Computed values

Pb3Sn2Se5, (010) slab, about 9 Å thick ({100} on the underlying cubic axes), with Mg for the outermost Sn
functional: DFT-HSE06
computed band gap E_g: 0.90 eV

RbMnVCl6 (No. 149)
functional: DFT (LDA)
computed band gap E_g: 0.00 eV

Cs4RuO4 (No. 87)
functional: HISS
remark: not the ground state
computed band gap E_g: 2.77 eV

LaCuS2(11-20) surface (No. 156), 10.1 Å film
functional: DFT-PBEsol
computed band gap E_g: 1.47 eV

ordered Mg0.5Zn0.5S(010) surface (No. 26), 20.3 Å film
functional: sX-LDA
computed band gap E_g: 3.35 eV

Sc5MoN6(010) surface (No. 12), 4.7 Å film
functional: r²SCAN+SOC
computed band gap E_g: 0.00 eV

ZrInSn (No. 63)
functional: DFT-HSE06
computed band gap E_g: 0.00 eV

NbO2I (No. 62), freestanding sheet, 1 layer
functional: HSE06+D3(BJ)
computed band gap E_g: 1.76 eV

Ga4NPAs2 (No. 121)
functional: WC
remark: doubtful: the gap is so narrow that the bands may be crossed or inverted
computed band gap E_g: 0.11 eV

TiPdAu2 (No. 59)
functional: DFT-HSE06
computed band gap E_g: 0.00 eV

Cs2AgIrCl6(110) surface (No. 225), 10.7 Å film
functional: DFT-HSE06
computed band gap E_g: 1.60 eV

Sc5CN4 (No. 87)
functional: rev-vdW-DF2
computed band gap E_g: 0.00 eV

Sn2NiF6 (P-3)
functional: PBEsol+DMFT
computed band gap E_g: 4.87 eV

Pb2Sn2SeTe3 (C2/m), (010) surface, 11.1 Å film
functional: DFT-HSE06
computed band gap E_g: 0.35 eV

ScW (P4/nmm), (100) surface, 11.2 Å film
functional: DFT-PBEsol
computed band gap E_g: 0.00 eV

Fe4CoPt3(100) surface (No. 139), 5.6 Å film
functional: HISS
computed band gap E_g: 0.00 eV

sulphur (S) (No. 154)
functional: DFT (LDA)
remark: doubtful: it relaxed to a cell whose proportions differ from the given one's by over 8%
computed band gap E_g: 1.21 eV
expt.: S (native sulfur, Fddd): band gap = 2.6 eV (approximate)

Cs4HgP2 (R-3m), (11-20) surface, 6.1 Å film
functional: DFT-PBEsol
computed band gap E_g: 0.55 eV

LaLu2AlO6 (No. 31)
functional: r²SCAN+D3(BJ)
computed band gap E_g: 4.22 eV

BaRuIrAs2(100) surface (No. 119), 4.1 Å film
functional: DFT-HSE06
computed band gap E_g: 0.00 eV

SrCuNiF6 (No. 5)
functional: DFT-HSE06
computed band gap E_g: 4.39 eV

Cd2Hg3S2Te3(11-20) surface (No. 160), 6.6 Å film
functional: HISS
computed band gap E_g: 1.97 eV

Sb2Ge2O7 (No. 12)
functional: DFT-PBEsol
computed band gap E_g: 1.45 eV

Sc6PtCu5(010) surface (No. 65), 6.8 Å film
functional: WC
computed band gap E_g: 0.00 eV